Task: estimate the MACE-MPA-0 (machine-learned potential) result for tetragonal Fe3In4Mn (P4/mmm, #123).
Answer: lowest optical phonon at the zone centre (negative if imaginary) 55.41 cm⁻¹

Q: What does PET-OMat-S+D3(BJ) (machine-learned potential) give for triclinic C14H22Cl2Cu2N4O2 (P-1, #2) (at 2 GPa)?
A: The lowest optical phonon at the zone centre (negative if imaginary) is 52.34 cm⁻¹.

Task: estimate the PBEsol result for tetragonal Ca3In2O6 (I4/mmm, #139).
Answer: lowest optical phonon at the zone centre (negative if imaginary) -157.3 cm⁻¹, mean electronic relative permittivity 4.330 and long-wavelength refractive index (mean over directions) 2.081

Q: What does PBEsol give for rhombohedral CoCuNb4W2 (R-3m, #166)?
A: The lowest optical phonon at the zone centre (negative if imaginary) is 97.48 cm⁻¹.